Computed values

We ran r2SCAN+rVV10 on Zr₄PTe₄ in No. 12 and found that its mean atomic volume is 25.4 Å3/atom. When Y₈As₃PSe₄ in No. 166 is calculated with r²SCAN, the ratio of absorption cross-section to particle volume for a small sphere suspended in water at wavelengths of 400 to 700 nm is 8.3 μm²/μm³ and the ratio of absorption cross-section to particle volume for a small sphere suspended in water at wavelengths of 700 to 1350 nm is 27 μm²/μm³. When C₈H₇BrClNO in No. 14 is calculated with r2SCAN+rVV10, the N NQCC (absolute value) is 3.51 MHz, the highest zero-field quadrupole resonance frequency of the N nuclei is 3.01 MHz, the electric field gradient (EFG) Vzz at bromine nuclei is 77.5 ×10²¹ V/m², the η of the EFG at Br is 0.03, the Br NQCC (absolute value) is 578 MHz and the highest zero-field quadrupole resonance frequency of the Br nuclei is 289 MHz. When wurtz-stannite SnCdAg₂S₄ is calculated with r2SCAN+rVV10, the K/G is 4.58, the vl is 3.92 km s⁻¹, the speed of sound (transverse waves) is 1.61 km s⁻¹, the average speed of sound is 1.82 km s⁻¹, the Debye temperature θD is 188 K and the glass limit of κ_lat is 0.47 W/(m K).